Simulation summary

half-Heusler MgCuSn; PBEsol; DOS near EF (about ±0.4 eV): 0.343 states/eV per atom
orthorhombic RuB₂, Ag replacing Ru, 1 in 16; LDA; DOS near EF (about ±0.4 eV): 0.280 states/eV per atom
PtNiGeSi (space group P21/m), neutral Pt vacancy, 32-atom cell; PBE; DOS near EF (about ±0.4 eV): 0.376 states/eV per atom
hexagonal TaNb₂N₃ (space group P-6m2), neutral Ta-on-Nb antisite, 24-atom cell; PBEsol; DOS near EF (about ±0.4 eV): 0.104 states/eV per atom
trigonal GeSi₃C₃Sn (space group P3m1), neutral Sn-on-Ge antisite, 32-atom cell; PBE+D3(BJ); DOS near EF (about ±0.4 eV): 0.144 states/eV per atom
orthorhombic ScZr₃N (space group Cmcm); rev-vdW-DF2 (remark: doubtful: the average over energy may be far from the value at the Fermi level itself, and can even change the other way); DOS near EF (about ±0.4 eV): 0.718 states/eV per atom
tetragonal Ta₂NbC₃ (space group I4/mmm), neutral interstitial C, 30-atom cell; revPBE; DOS near EF (about ±0.4 eV): 0.330 states/eV per atom
B4N3P (space group Cm); PBEsol; DOS near EF (about ±0.4 eV): 0.157 states/eV per atom
Sr2CuO2Br2 (space group I4/mmm), neutral Cu vacancy, 35-atom cell; PBE+D3(BJ); DOS near EF (about ±0.4 eV): 0.166 states/eV per atom
hexagonal CuBi (space group P6₃/mmc), Mg replacing Bi, 1 in 16; PBE (remark: doubtful: the average over energy may be far from the value at the Fermi level itself, and can even change the other way); DOS near EF (about ±0.4 eV): 0.370 states/eV per atom
tetragonal LaB₂C₂ (space group P4/mbm); r2SCAN; DOS near EF (about ±0.4 eV): 0.179 states/eV per atom
trigonal Hf₂TiC₃ (space group P-3m1), vanadium replacing Ti, 1 in 4; PBEsol; DOS near EF (about ±0.4 eV): 0.216 states/eV per atom
tetragonal La₂AgCuSb₄ (space group P-4m2); PBE; DOS near EF (about ±0.4 eV): 0.287 states/eV per atom
orthorhombic NbWSe₄ (space group Pmma), Sb replacing Se (next to 1 Nb and 2 W), 1 in 16; vdW-DF2; DOS near EF (about ±0.4 eV): 0.514 states/eV per atom
VW2Si3Ge3 (space group Cm); PBE; DOS near EF (about ±0.4 eV): 0.311 states/eV per atom; mixing energy relative to VW₂Si₆ and VW₂Ge₆ in the C2/m structure: 32.49 meV/atom
orthorhombic NbMoS₄ (space group Pmma), Ta replacing Nb, 1 in 4; LDA (remark: doubtful); DOS near EF (about ±0.4 eV): 0.449 states/eV per atom